Q: What does PBEsol on HSE06 geometries give for Pd substituting for Ti (Pd_Ti) in rutile (TiO2) (charge +1, spin 1/2, about C1 symmetry, nucleus: Ti with 6 O at 1.82 to 2.19 Å, 2.19 Å from the atom with the most spin) (remark: hardly checked against measurements for such a metal; a lower, rearranged state exists)?
A: The isotropic part of the ⁴⁷Ti hyperfine tensor is 1.27 MHz and the dipolar hyperfine constant T for ⁴⁷Ti (A∥ = a_iso + 2T) is -0.08 MHz.

Task: estimate the HSE result for Hg substituting for Ti (Hg_Ti) in tetragonal TiSrO3 (charge -1, spin 1/2, about C1 symmetry, nucleus: Ti with 6 O at 1.86 to 2.03 Å, 3.95 Å from the atom with the most spin) (remark: this charge is never the stable one; some of the distortion may be the host's own).
Answer: isotropic part of the ⁴⁷Ti hyperfine tensor -8.42 MHz, dipolar hyperfine constant T for ⁴⁷Ti (A∥ = a_iso + 2T) -1.63 MHz, nuclear quadrupole coupling constant CQ of ⁴⁷Ti -16.9 MHz, EFG asymmetry (Vxx − Vyy)/Vzz 0.08, site spin magnetisation (Voronoi-cell integration) 0.013 electrons and l = 0 projected spin population in the atom's PAW sphere 0.002 electrons

Q: What does DD-PBE0 on HSE06 geometries give for the Si-Ti pair (Si_Hf–Ti_Hf) in baddeleyite-type HfO2 (charge +1, spin 1/2, about C1 symmetry, nucleus: Ti with 6 O at 1.81 to 2.28 Å, part of the defect, 3.16 Å from the atom with the most spin) (remark: transition-metal guests' couplings missed their lab check; a lower, rearranged state exists)?
A: The isotropic part of the ⁴⁷Ti hyperfine tensor is 0.17 MHz and the dipolar hyperfine constant T for ⁴⁷Ti (A∥ = a_iso + 2T) is -0.09 MHz.